Calculated properties

TmHg in Pm-3m | r2SCAN | imaginary dielectric function ε2 (interband only) at 3 eV 14 | imaginary dielectric function ε2 (interband only) at 5 eV 4.2
monoclinic Sc2MnC2 in C2/m | r2SCAN | V/N 13.6 A^3/atom
hexagonal Zr3PtAl3Si2 in P-62m | r2SCAN | average Bader volume of Zr 14.9 Å3 | average Bader volume of Pt 31.9 Å3 | average Bader volume of Al 8.3 Å3 | average Bader volume of Si 26.1 Å3
hexagonal CePdAl in P-62m | r2SCAN | real permittivity ε′ at 633 nm -2.5 | ε2 at 633 nm 19
tetragonal La3Zr in I4/mmm | r2SCAN | ρλ along the worst axis 12.9 ×10⁻¹⁶ Ω m²
tetragonal La2AgAu3Si4 in P-4m2 | r2SCAN | V/N 19.8 A^3/atom
rhombohedral Y3Ir7Ga2 in R-3m | r2SCAN | hyperbolic spectral bandwidth Δ(ħω) 0.00 eV | average interband contribution to Im(ε) in the 800–2500 nm range 53
tetragonal SrPdSnSi2 in I4mm | r2SCAN | reflectance at a wavelength of 450 nm 54 % | reflectance at a wavelength of 550 nm 49 % | reflectance at a wavelength of 633 nm 50 % | reflectance at a wavelength of 650 nm 50 %
triclinic C12H8O14Sr2 in P-1 | r²SCAN+rVV10 | bulk modulus 34 GPa
tetragonal chromium heminitride in I41/amd | r2SCAN | L* value 73 | a* -4 | yellowness (b*) 3 | chroma C* 5
cubic Zn4Te3Se in P-43m | r²SCAN+rVV10 | electron effective mass for density of states calculations 0.16 mₑ | effective DOS Nc (T = 300 K) 1.6e+18 per cm³ | energy separation to the next conduction band 0.94 eV | hole effective mass 0.52 mₑ | m*_DOS,h 1.6 mₑ | effective density of states for holes at T = 300 K 5.2e+19 per cm³
cubic Sr2HfTcO6 in Fm-3m | r²SCAN shifted to the HSE06 gap | α at 589 nm (direct transitions only) 0.00 per μm | ideal PCE at 0.5 μm absorber thickness (direct transitions only) 1.8 %
Ag8Al2Sn in C2/m | r2SCAN | ρλ along the worst axis 12.1 ×10⁻¹⁶ Ω m²
BaAg2GeS4 in I222 | r²SCAN shifted to the HSE06 gap | n∞ 2.40 | high-frequency dielectric constant 5.76 | 589 nm refractive index 2.55 | birefringence Δn at long wavelengths 0.128 | 589 nm birefringence 0.158 | lowest photon energy with direct absorption coefficient α_dir ≥ 1 μm⁻¹ 3.05 eV
simple cubic elemental bismuth | r²SCAN+rVV10 | g(EF) 0.52 per eV per atom
rhombohedral Nb5Al2C3 in R-3m | r2SCAN | bulk modulus 201 GPa
monoclinic WPd4Pt in P2/m | r2SCAN | W 5d partial density of states at the Fermi level per eV per W atom 0.96 | Pd 4d partial density of states at the Fermi level per eV per Pd atom 0.54 | Pt 5d partial density of states at the Fermi level per eV per Pt atom 0.53
orthorhombic Mg5Zn2In4 in Pbam | r2SCAN | Drude plasma frequency 6.22 eV | √⟨v_F²⟩ 9.48 ×10⁵ m/s | ρλ 12.9 ×10⁻¹⁶ Ω m² | min. plasma freq. 5.16 eV | Drude plasma energy (maximum over directions) 7.23 eV | ρλ along the most favorable axis 10.4 ×10⁻¹⁶ Ω m²
orthorhombic Co5Pd in Cmmm | r2SCAN | per-atom electron population of the occupied Co(3d) states 7.7 | normalized first moment of the occupied Co 3d projected density of states about EF -2.85 eV | per-atom electron population of the occupied Pd(4d) states 9.3 | normalized first moment of the occupied Pd 4d projected density of states about EF -3.89 eV
Ni3S in C2 | r2SCAN | μ_0M_s 0.080 T | electron spin polarisation at εF -31 %
rhombohedral Sr3LaRhO6 in R-3c | r²SCAN shifted to the HSE06 gap | index of refraction at 589 nm for light polarized perpendicular to the c-axis 2.08 | refractive index for 589 nm light polarised parallel to the c-axis 2.18
hexagonal Ag5Cu3F12 in P-62m | r2SCAN | V/N 13.2 A^3/atom
SrScPt2Al in I-4m2 | r2SCAN | per-atom electron population of the occupied Sc(3d) states 1.8 | normalized first moment of the occupied Sc 3d projected density of states about EF -2.80 eV | per-atom electron population of the occupied Pt(5d) states 9.1 | normalized first moment of the occupied Pt 5d projected density of states about EF -3.73 eV | per-atom electron population of the occupied Al(3p) states 2.4 | normalized first moment of the occupied Al 3p projected density of states about EF -3.17 eV
monoclinic scandium tungstate in P2/c | r2SCAN | electron effective mass for density of states calculations 9.6 mₑ | effective DOS Nc (T = 300 K) 7.5e+20 per cm³ | energy separation to the next conduction band 0.00 eV | hole effective mass 6.3 mₑ | m*_DOS,h 8.5 mₑ | effective density of states for holes at T = 300 K 6.2e+20 per cm³